crystal, system, functional, remark, ε_vert(+2 → +1) − E_VBM of 4H-SiC [eV], E_relax after vertical transition (+2 → +1) [eV], mass-weighted distortion ΔQ (+2/+1) [amu^½ Å]
C interstitial near the nitrided SiO2/4H-SiC interface on the polar faces, "0.6 Å into the amorphous SiO2 from interface 2, the C face, (000-1), of 4H-SiC against nitrided SiO2, bonded to 1 C + 3 Si at charge +2, bonded to 1 C + 2 Si at charge -4", HSE06 hybrid DFT, one site in one model; a metastable level; its depth differs with its charge; this method missed its lab check, 2.12, 1.63, 2.7